| crystal | space group | case | method | remark | indium-115 isotropic HFC constant [MHz] | ¹¹⁵In anisotropic HF coupling A_aniso (A∥ = A_iso + 2A_aniso) [MHz] |
|---|---|---|---|---|---|---|
| GaInO₄Zn | P2/m | vacancy-Al pair (V_Ga–Al_Ga), Ga and Zn ordered in rows, charge -2, spin 1/2, about Cs symmetry, nucleus: In with 6 O at 2.15 to 2.23 Å, 4.4 Å from the atom with the most spin, mean of 2 alike | PBEsol on HSE06 geometries | the isotropic part lacks core polarization | -11.5 | 0.54 |
| bixbyite In2O3 | Ia-3 | interstitial O, charge +1, spin 1/2, about C1 symmetry, nucleus: In with 6 O at 2.16 to 2.23 Å, 4.69 Å from the atom with the most spin | PBEsol on HSE06 geometries | the isotropic part lacks core polarization | -6.43 | 0.81 |